Calculated properties

Ru in solid solution in tetragonal Nb4N3 in No. 139 (rich limits set by the pure elements or spontaneous vacancies, ignoring other compounds) was studied in PBEsol on r²SCAN geometries (remark: not checked against measurements), where its equilibrium activation energy for diffusion by the interstitial mechanism, relative to its most stable site (Nb-rich limit) equals 6.54 eV and its equilibrium activation energy for diffusion by the interstitial mechanism, relative to its most stable site (N-rich limit) equals 8.58 eV.

Ru in solid solution in cubic TiN in No. 225 (rich limits set by the pure elements or spontaneous vacancies, ignoring other compounds) was studied in r2SCAN (remark: not checked against measurements), where its equilibrium activation energy for diffusion by the interstitial mechanism, relative to its most stable site (Ti-rich limit) equals 6.20 eV and its equilibrium activation energy for diffusion by the interstitial mechanism, relative to its most stable site (N-rich limit) equals 8.41 eV.

Ni in solid solution in cubic ZrN in No. 225 (rich limits set by the pure elements or spontaneous vacancies, ignoring other compounds) was studied in PBEsol on r²SCAN geometries (remark: not checked against measurements), where its equilibrium activation energy for diffusion by the interstitial mechanism, relative to its most stable site (Zr-rich limit) equals 4.81 eV and its equilibrium activation energy for diffusion by the interstitial mechanism, relative to its most stable site (N-rich limit) equals 5.63 eV.

Co in solid solution in trigonal Nb2N in No. 162 (rich limits set by the pure elements or spontaneous vacancies, ignoring other compounds) was studied in r2SCAN (remark: not checked against measurements; this route is in doubt), where its equilibrium activation energy for diffusion by the interstitial mechanism, relative to its most stable site (Nb-rich limit) equals 2.46 eV and its equilibrium activation energy for diffusion by the interstitial mechanism, relative to its most stable site (N-rich limit) equals 4.04 eV.

Within r2SCAN, Co in solid solution in orthorhombic TiSi2 in No. 70 (rich limits set by the pure elements or spontaneous vacancies, ignoring other compounds) (remark: not checked against measurements) is found to have an equilibrium activation energy for diffusion by the interstitial mechanism, relative to its most stable site (Ti-rich limit) of 2.04 eV and an equilibrium activation energy for diffusion by the interstitial mechanism, relative to its most stable site (Si-rich limit) of 2.14 eV.

Ni in solid solution in trigonal Ta2N in No. 162 (rich limits set by the pure elements or spontaneous vacancies, ignoring other compounds) was studied in PBEsol on r²SCAN geometries (remark: not checked against measurements), where its equilibrium activation energy for diffusion by the interstitial mechanism, relative to its most stable site (Ta-rich limit) equals 2.97 eV and its equilibrium activation energy for diffusion by the interstitial mechanism, relative to its most stable site (N-rich limit) equals 4.56 eV.

Within RPBE on r²SCAN geometries, Al in solid solution in tetragonal IrO2 in No. 136 (rich limits set by the pure elements or spontaneous vacancies, ignoring other compounds) (remark: not checked against measurements) is found to have an equilibrium activation energy for diffusion by the interstitial mechanism, relative to its most stable site (Ir-rich limit) of 5.01 eV and an equilibrium activation energy for diffusion by the interstitial mechanism, relative to its most stable site (O-rich limit) of 6.84 eV.

Within r2SCAN, Li in solid solution in cubic WN in No. 221 (rich limits set by the pure elements or spontaneous vacancies, ignoring other compounds) (remark: not checked against measurements) is found to have an equilibrium activation energy for diffusion by the interstitial mechanism, relative to its most stable site (W-rich limit) of 7.10 eV and an equilibrium activation energy for diffusion by the interstitial mechanism, relative to its most stable site (N-rich limit) of 7.10 eV.

Within RPBE on r²SCAN geometries, dissolved Ru in Mo2C in Pbcn (rich limits set by the pure elements or spontaneous vacancies, ignoring other compounds) (remark: not checked against measurements; a lower, disordered structure isn't counted; this route is in doubt) is found to have an equilibrium activation energy for diffusion by the interstitial mechanism, relative to its most stable site (Mo-rich limit) of 5.13 eV and an equilibrium activation energy for diffusion by the interstitial mechanism, relative to its most stable site (C-rich limit) of 5.40 eV.

Within PBEsol on r²SCAN geometries, Ge in solid solution in tetragonal MoSi2 in No. 139 (rich limits set by the pure elements or spontaneous vacancies, ignoring other compounds) (remark: not checked against measurements; may not be converged with the cell's size; a lower, disordered structure isn't counted; this route is in doubt) is found to have an equilibrium activation energy for diffusion by the interstitial mechanism, relative to its most stable site (Mo-rich limit) of 6.89 eV and an equilibrium activation energy for diffusion by the interstitial mechanism, relative to its most stable site (Si-rich limit) of 5.99 eV.

Dissolved Al in CoSi2 in Fm-3m (rich limits set by the pure elements or spontaneous vacancies, ignoring other compounds) was studied in RPBE on r²SCAN geometries (remark: not checked against measurements), where its equilibrium activation energy for diffusion by the interstitial mechanism, relative to its most stable site (Co-rich limit) equals 4.13 eV and its equilibrium activation energy for diffusion by the interstitial mechanism, relative to its most stable site (Si-rich limit) equals 3.51 eV.

Within RPBE on r²SCAN geometries, Pt in solid solution in tetragonal Ti2N in No. 136 (rich limits set by the pure elements or spontaneous vacancies, ignoring other compounds) (remark: not checked against measurements) is found to have an equilibrium activation energy for diffusion by the interstitial mechanism, relative to its most stable site (Ti-rich limit) of 1.79 eV and an equilibrium activation energy for diffusion by the interstitial mechanism, relative to its most stable site (N-rich limit) of 3.22 eV.

Within RPBE on r²SCAN geometries, dissolved Mn in HfN in Fm-3m (rich limits set by the pure elements or spontaneous vacancies, ignoring other compounds) (remark: not checked against measurements) is found to have an equilibrium activation energy for diffusion by the interstitial mechanism, relative to its most stable site (Hf-rich limit) of 5.94 eV and an equilibrium activation energy for diffusion by the interstitial mechanism, relative to its most stable site (N-rich limit) of 6.71 eV.

Co in solid solution in cubic Ta in No. 229 was studied in RPBE on r²SCAN geometries (remark: the same calculation in r2SCAN missed its lab check), where its Q_int (equilibrium, from the most stable site) equals 2.43 eV.

Within r2SCAN, dissolved Ta in Mo2N in I41/amd (rich limits set by the pure elements or spontaneous vacancies, ignoring other compounds) (remark: not checked against measurements; the host's order may not be its lowest; the perfect host can distort, which makes this less sure; the whole cell distorts, so it may depend on the cell's size; a lower, rearranged form of the interstitial may be missing; this route is in doubt) is found to have an equilibrium activation energy for diffusion by the interstitial mechanism, relative to its most stable site (Mo-rich limit) of 8.62 eV and an equilibrium activation energy for diffusion by the interstitial mechanism, relative to its most stable site (N-rich limit) of 8.64 eV.

Within optB86b-vdW on r²SCAN geometries, Cu in solid solution in orthorhombic NiSi in No. 62 (rich limits set by the pure elements or spontaneous vacancies, ignoring other compounds) (remark: not checked against measurements) is found to have an equilibrium activation energy for diffusion by the interstitial mechanism, relative to its most stable site (Ni-rich limit) of 3.18 eV and an equilibrium activation energy for diffusion by the interstitial mechanism, relative to its most stable site (Si-rich limit) of 2.83 eV.

Within r2SCAN, dissolved Si in TaN in P-6m2 (rich limits set by the pure elements or spontaneous vacancies, ignoring other compounds) (remark: not checked against measurements) is found to have an equilibrium activation energy for diffusion by the interstitial mechanism, relative to its most stable site (Ta-rich limit) of 8.28 eV and an equilibrium activation energy for diffusion by the interstitial mechanism, relative to its most stable site (N-rich limit) of 10.17 eV.

Au in solid solution in tetragonal WSi2 in No. 139 (rich limits set by the pure elements or spontaneous vacancies, ignoring other compounds) was studied in PBEsol on r²SCAN geometries (remark: not checked against measurements; may not be converged with the cell's size; this route is in doubt), where its equilibrium activation energy for diffusion by the interstitial mechanism, relative to its most stable site (W-rich limit) equals 5.94 eV and its equilibrium activation energy for diffusion by the interstitial mechanism, relative to its most stable site (Si-rich limit) equals 5.44 eV.

Mn in solid solution in hexagonal TaSi2 in No. 180 (rich limits set by the pure elements or spontaneous vacancies, ignoring other compounds) was studied in RPBE on r²SCAN geometries (remark: not checked against measurements), where its equilibrium activation energy for diffusion by the interstitial mechanism, relative to its most stable site (Ta-rich limit) equals 3.89 eV and its equilibrium activation energy for diffusion by the interstitial mechanism, relative to its most stable site (Si-rich limit) equals 4.23 eV.

Within PBEsol on r²SCAN geometries, Ag in solid solution in hexagonal WC in No. 187 (rich limits set by the pure elements or spontaneous vacancies, ignoring other compounds) (remark: not checked against measurements) is found to have an equilibrium activation energy for diffusion by the interstitial mechanism, relative to its most stable site (W-rich limit) of 9.37 eV and an equilibrium activation energy for diffusion by the interstitial mechanism, relative to its most stable site (C-rich limit) of 9.86 eV.

Dissolved Mo in Ta2C in P-3m1 (rich limits set by the pure elements or spontaneous vacancies, ignoring other compounds) was studied in r2SCAN (remark: not checked against measurements), where its equilibrium activation energy for diffusion by the interstitial mechanism, relative to its most stable site (Ta-rich limit) equals 9.45 eV and its equilibrium activation energy for diffusion by the interstitial mechanism, relative to its most stable site (C-rich limit) equals 10.55 eV.

Zn in solid solution in hexagonal Ti5Si3 in No. 193 (rich limits set by the pure elements or spontaneous vacancies, ignoring other compounds) was studied in optB86b-vdW on r²SCAN geometries (remark: not checked against measurements), where its equilibrium activation energy for diffusion by the interstitial mechanism, relative to its most stable site (Ti-rich limit) equals 2.35 eV and its equilibrium activation energy for diffusion by the interstitial mechanism, relative to its most stable site (Si-rich limit) equals 1.58 eV.

Within r2SCAN, W in solid solution in cubic TaC in No. 225 (rich limits set by the pure elements or spontaneous vacancies, ignoring other compounds) (remark: not checked against measurements) is found to have an equilibrium activation energy for diffusion by the interstitial mechanism, relative to its most stable site (Ta-rich limit) of 11.10 eV and an equilibrium activation energy for diffusion by the interstitial mechanism, relative to its most stable site (C-rich limit) of 11.73 eV.

Within optB86b-vdW on r²SCAN geometries, Ru in solid solution in hexagonal ZrB2 in No. 191 (rich limits set by the pure elements or spontaneous vacancies, ignoring other compounds) (remark: not checked against measurements; may not be converged with the cell's size; this route is in doubt) is found to have an equilibrium activation energy for diffusion by the interstitial mechanism, relative to its most stable site (Zr-rich limit) of 6.89 eV and an equilibrium activation energy for diffusion by the interstitial mechanism, relative to its most stable site (B-rich limit) of 9.76 eV.

Within optB86b-vdW on r²SCAN geometries, dissolved Ru in MoN in Pnma (rich limits set by the pure elements or spontaneous vacancies, ignoring other compounds) (remark: not checked against measurements; the perfect host can distort, which makes this less sure; this route is in doubt) is found to have an equilibrium activation energy for diffusion by the interstitial mechanism, relative to its most stable site (Mo-rich limit) of 7.70 eV and an equilibrium activation energy for diffusion by the interstitial mechanism, relative to its most stable site (N-rich limit) of 8.77 eV.

Within RPBE on r²SCAN geometries, dissolved W in TiC in Fm-3m (rich limits set by the pure elements or spontaneous vacancies, ignoring other compounds) (remark: not checked against measurements; a lower, disordered structure isn't counted; this route is in doubt) is found to have an equilibrium activation energy for diffusion by the interstitial mechanism, relative to its most stable site (Ti-rich limit) of 10.73 eV and an equilibrium activation energy for diffusion by the interstitial mechanism, relative to its most stable site (C-rich limit) of 11.23 eV.

Cu in solid solution in tetragonal Ta4N5 in No. 87 (rich limits set by the pure elements or spontaneous vacancies, ignoring other compounds) was studied in optB86b-vdW on r²SCAN geometries (remark: not checked against measurements; this route is in doubt), where its equilibrium activation energy for diffusion by the interstitial mechanism, relative to its most stable site (Ta-rich limit) equals 5.36 eV and its equilibrium activation energy for diffusion by the interstitial mechanism, relative to its most stable site (N-rich limit) equals 5.71 eV.

Ni in solid solution in tetragonal Ta4N3 in No. 139 (an ordered alloy, rich limits set by the pure elements or spontaneous vacancies, ignoring other compounds) was studied in optB86b-vdW on r²SCAN geometries (remark: not checked against measurements; this route is in doubt), where its equilibrium activation energy for diffusion by the interstitial mechanism, relative to its most stable site (Ta-rich limit) equals 5.06 eV and its equilibrium activation energy for diffusion by the interstitial mechanism, relative to its most stable site (N-rich limit) equals 5.85 eV.